First-principles data

formula, symmetry, functional, result
TiNiSrS3, #11, r²SCAN, elastic constant C46 0.3 GPa
ZrNiSe2, #10, r²SCAN, elastic constant C11 152 GPa; elastic constant C12 50.4 GPa; elastic constant C13 48.4 GPa; elastic constant C22 163 GPa; elastic constant C23 53.4 GPa; elastic constant C33 162 GPa
Ba3CuSb2O9, Cmc21, r²SCAN, elastic constant C11 228 GPa; elastic constant C12 70.8 GPa; elastic constant C13 66.8 GPa; elastic constant C22 212 GPa; elastic constant C23 66.5 GPa; elastic constant C33 236 GPa
Ru2Ba2Si2C, #12, r²SCAN, elastic constant C11 163 GPa; elastic constant C12 41.2 GPa; elastic constant C13 34.8 GPa; elastic constant C22 134 GPa; elastic constant C23 37.6 GPa; elastic constant C33 81.1 GPa
C14H26CoO6, #2, r2SCAN+rVV10, elastic constant C24 -1.9 GPa; elastic constant C25 -1.4 GPa; elastic constant C26 1.5 GPa; elastic constant C34 0.2 GPa; elastic constant C35 2.7 GPa; elastic constant C36 -1.9 GPa
Ta6O, #12, r²SCAN, elastic constant C11 348 GPa; elastic constant C12 182 GPa; elastic constant C13 172 GPa; elastic constant C22 318 GPa; elastic constant C23 181 GPa; elastic constant C33 347 GPa
GaCu2Pt3, #65, r²SCAN, elastic constant C11 291 GPa; elastic constant C12 171 GPa; elastic constant C13 191 GPa; elastic constant C22 287 GPa; elastic constant C23 186 GPa; elastic constant C33 236 GPa
ordered Hg0.5Cd0.5Se, #31, r2SCAN+rVV10, elastic constant C44 20.6 GPa; elastic constant C55 20.6 GPa; elastic constant C66 7.1 GPa
SrAsO3, #1, r²SCAN, elastic constant C45 -7.6 GPa; elastic constant C46 -0.9 GPa; elastic constant C56 5.1 GPa
Mn3Cr2SnP6O24, #1, r2SCAN+U, elastic constant C44 42.6 GPa; elastic constant C55 43.2 GPa; elastic constant C66 44.8 GPa; elastic constant C14 -12.5 GPa; elastic constant C15 -10.6 GPa; elastic constant C16 -12.3 GPa
GaCo3Pr3, #63, r²SCAN, elastic constant C11 118 GPa; elastic constant C12 51.6 GPa; elastic constant C13 48.8 GPa; elastic constant C22 81.2 GPa; elastic constant C23 58.4 GPa; elastic constant C33 93.2 GPa
AgYCa2Se4, #10, r2SCAN+rVV10, elastic constant C11 107 GPa; elastic constant C12 35.6 GPa; elastic constant C13 45.0 GPa; elastic constant C22 109 GPa; elastic constant C23 40.6 GPa; elastic constant C33 90.8 GPa
LiSrB3S6, Cc, r²SCAN, elastic constant C44 8.9 GPa; elastic constant C55 7.8 GPa; elastic constant C66 15.9 GPa; elastic constant C15 8.1 GPa; elastic constant C25 0.6 GPa; elastic constant C35 -0.7 GPa
K2NiN4O12, #9, r2SCAN+U, elastic constant C44 9.4 GPa; elastic constant C55 7.6 GPa; elastic constant C66 8.3 GPa; elastic constant C15 -4.8 GPa; elastic constant C25 0.8 GPa; elastic constant C35 -4.9 GPa
Fe13Si3, Amm2, r²SCAN, elastic constant C44 40.9 GPa; elastic constant C55 104 GPa; elastic constant C66 109 GPa
PtRhNi, #8, r²SCAN, elastic constant C46 3.2 GPa